- Al3Zr2 (P4/m, tetragonal): EAM (force field) mean atomic volume 20.1 Å³ per atom